Simulation summary

BaRh2Zn (R3m), neutral H interstitial, 32-atom cell by DFT-r2SCAN => largest host-atom relaxation distance 0.163 angstrom
Be$_{12}$Pd (I4/mmm), neutral H$_\text{i}$, periodic cell with 52 atoms by DFT-r2SCAN => largest host-atom relaxation distance 0.232 angstrom
Pd$_{7}$GaAs$_{2}$ (I4/mmm), neutral Pd$_\text{i}$, periodic cell with 30 atoms by DFT-r2SCAN (remark: doubtful: a reported test of magnetic order or of stability may not show what is said of it) => largest host-atom relaxation distance 1.854 angstrom
Mg$_{2}$VIn$_{3}$S$_{8}$ (R-3m), neutral interstitial vanadium, periodic cell with 28 atoms by DFT-r2SCAN => largest host-atom relaxation distance 0.559 angstrom
Hf$_{6}$PdGa$_{2}$ (P-62m), neutral Ar$_\text{i}$, periodic cell with 27 atoms by DFT-r2SCAN => largest host-atom relaxation distance 0.515 angstrom
Zr$_{6}$CO (R32), neutral C$_\text{i}$, periodic cell with 32 atoms by DFT-r2SCAN => largest host-atom relaxation distance 0.071 angstrom
Ti$_{2}$Pt (I4/mmm), neutral O$_\text{i}$, periodic cell with 27 atoms by DFT-r2SCAN => largest host-atom relaxation distance 0.213 angstrom
Rb$_{3}$AuI$_{2}$ (I4/mmm), neutral H$_\text{i}$, periodic cell with 30 atoms by DFT-r2SCAN => largest host-atom relaxation distance 0.101 angstrom
Y3Pt4Ge4 (C2/m), neutral Y interstitial, 33-atom cell by DFT-r2SCAN => largest host-atom relaxation distance 1.408 angstrom
Hf$_{5}$Ru$_{6}$Sn (Immm), neutral B$_\text{i}$, periodic cell with 24 atoms by DFT-r2SCAN => largest host-atom relaxation distance 0.275 angstrom
YInAl2N4 (I-4), neutral O interstitial, 40-atom cell by DFT-HSE06 => largest host-atom relaxation distance 0.649 angstrom
Ca$_{5}$P$_{3}$H (P6$_{3}$/mcm), neutral Ca$_\text{i}$, periodic cell with 36 atoms by DFT-r2SCAN (remark: doubtful: the result may have an error that comes from the set-up or the analysis) => largest host-atom relaxation distance 3.182 angstrom
Fe$_{3}$Co$_{4}$ (I4/mmm), neutral C$_\text{i}$, periodic cell with 35 atoms by DFT-r2SCAN => largest host-atom relaxation distance 0.334 angstrom
Sc$_{2}$IrPtIn$_{4}$ (Amm2), neutral v$_\text{Sc}$ (next to 2 Ir), periodic cell with 24 atoms by DFT-r2SCAN => largest host-atom relaxation distance 0.362 angstrom
Zn$_{6}$S$_{5}$Se (C222), neutral Zn$_\text{i}$, periodic cell with 24 atoms by DFT-HSE06 => largest host-atom relaxation distance 1.263 angstrom
ordered ScTa$_{0.5}$Nb$_{0.5}$O$_{4}$ (P2), neutral Nb$_\text{i}$, periodic cell with 24 atoms by DFT-r2SCAN => largest host-atom relaxation distance 0.176 angstrom
MgZr$_{3}$C$_{2}$ (P6$_{3}$/mmc), neutral Zr$_\text{i}$, periodic cell with 36 atoms by DFT-r2SCAN => largest host-atom relaxation distance 1.540 angstrom
Rb$_{2}$CdZn$_{2}$O$_{4}$ (C2/m), neutral H$_\text{i}$, periodic cell with 36 atoms by DFT-r2SCAN => largest host-atom relaxation distance 0.254 angstrom
Ga2AlN3 (C2221), neutral H interstitial, 48-atom cell by DFT-r2SCAN => largest host-atom relaxation distance 0.172 angstrom
Nb$_{2}$GaN (P6$_{3}$/mmc), neutral Ar$_\text{i}$, periodic cell with 32 atoms by DFT-PBEsol => largest host-atom relaxation distance 1.336 angstrom
Sr$_{7}$Pd$_{2}$Ag$_{2}$ (Imm2), neutral v$_\text{Sr}$ (next to 3 Ag and 2 Pd), periodic cell with 33 atoms by DFT-r2SCAN (remark: doubtful: a label or description may not fit the structure that was computed) => largest host-atom relaxation distance 3.435 angstrom
ZnP$_{2}$O$_{4}$H$_{4}$ (Pmma), neutral P$_\text{i}$, periodic cell with 44 atoms by r2SCAN+D3(BJ) => largest host-atom relaxation distance 1.476 angstrom
HfAgZn (P4/nmm), neutral Hf$_\text{i}$, periodic cell with 24 atoms by DFT-r2SCAN => largest host-atom relaxation distance 2.769 angstrom
In$_{3}$NPSb (Cm), neutral v$_\text{In}$ (site 6 of 6), periodic cell with 36 atoms by DFT-r2SCAN => largest host-atom relaxation distance 0.383 angstrom
NaNiAsO$_{4}$ (P-1), neutral v$_\text{O}$ (3-fold site), periodic cell with 42 atoms by DFT-HSE06 => largest host-atom relaxation distance 0.512 angstrom
TiRuSi (Pnma), neutral Li interstitial, 24-atom cell by DFT-r2SCAN => largest host-atom relaxation distance 0.323 angstrom
Y$_{3}$AgIn$_{5}$ (P31m), neutral H$_\text{i}$, periodic cell with 27 atoms by DFT-r2SCAN => largest host-atom relaxation distance 0.189 angstrom
ordered Ga$_{1.5}$Al$_{1.5}$NP$_{2}$ (Pm), neutral Ga$_\text{Al}$ (site 2 of 3), periodic cell with 24 atoms by DFT-r2SCAN => largest host-atom relaxation distance 0.070 angstrom
Hf$_{3}$SnSe$_{8}$ (P2/m), neutral O$_\text{i}$, periodic cell with 24 atoms by r2SCAN+D3(BJ) => largest host-atom relaxation distance 1.073 angstrom
Au$_{3}$In$_{4}$Sn$_{2}$ (P-3m1), neutral Sn$_\text{i}$, periodic cell with 36 atoms by DFT-r2SCAN => largest host-atom relaxation distance 0.176 angstrom
Ca$_{3}$InN$_{3}$ (P6$_{3}$/m), neutral H$_\text{i}$, periodic cell with 28 atoms by DFT-r2SCAN => largest host-atom relaxation distance 0.327 angstrom
Zr2InGa2 (P4/mbm), neutral Zr interstitial, 30-atom cell by DFT-r2SCAN => largest host-atom relaxation distance 2.762 angstrom